DFT results

Compound	System	Theory	Remark	Initial-state chemical shift of the O 1s binding energy from its mean in the defect-free film [eV]	ΔEB(O 1s, initial state) with respect to the same site in the defect-free cell [eV]
amorphous InGaZnO4	O atom (bonded to 2 Ga and 1 Zn; 3.48 Å from the defect) at an O vacancy holding one H (charge -1; as H on metal; the missing O was bonded to 1 Ga and 2 Zn; nearest metals Ga at 1.8 Å, Zn at 2.1 Å, In at 2.5 Å, Zn at 3.0 Å and Zn at 3.4 Å)	DFT (r2SCAN)	not checked against measurements; a learned potential made the glass; metals trap two of the electrons, and in HSE06 such forms are almost never as stable as charge +1; includes a lasting rearrangement of the glass; without the cell's charged background, about 0.2 eV higher per unit of positive charge; with the core hole its sign may differ	0.25	0.21